First-principles data

* low-density amorphous InGaZnO4 (5.53 g/cm³), Ga atom (bonded to 5 O at 1.83 to 2.19 Å), quenched structure 2, no defects: r2SCAN with semicore states (remark: such values missed their lab check; a learned potential made the glass) quadrupole coupling C_Q of ⁷¹Ga 27.1 MHz
* glassy Ga2O3, Ga atom (bonded to 5 O; 3.68 Å from the defect) at an O vacancy holding two H (charge +2; as one H on metal and a hydroxyl; the missing O was bonded to 3 Ga; nearest metals Ga at 1.8 Å, Ga at 1.8 Å, Ga at 2.6 Å, Ga at 3.1 Å and Ga at 3.5 Å): LAK on r2SCAN geometries (remark: such values missed their lab check; a learned potential made the glass) quadrupole coupling C_Q of ⁷¹Ga -17.3 MHz